Compound; Symmetry; Case; Theory; Remark; Ionization potential (IP) [eV]
Al2InB2As5(0 1 0) surface; Cm; 5.6 Å thin film; HISS; -; 5.7
hexalithium uranate(10-11) surface; R-3m; 15.5 Å thin film; TASK; -; 4.7
FeSO4; Pmn21; (100) surface, 11.9 Å film; PBEsol; not the ground state; 5.1
LiSnAs; R-3m; (10-11) surface, 10.8 Å film; LDA; -; 3.8